First-principles data

non-crystalline HfO2 with an areal fluorine density of 6.7 atoms nm⁻², reaction [C4H9S]* + MoO2Cl2 → Cl* + [C4H9S]MoO2Cl at a full inhibitor layer of butanethiol (bound by BuSH + F* → C4H9S* + HF; 4.2 per nm²), less one molecule per cell,, 1.19 nm² periodic slab model by rev-vdW-DF2//r²SCAN+rVV10 (remark: not checked against measurements; one patch of a glass that a learned potential made; other bonds change too; the slab has a lower form) => adsorbed-product state energy with respect to the isolated reactants -0.65 eV, reaction energy to the fully separated products, referenced to the separated reactants 0.27 eV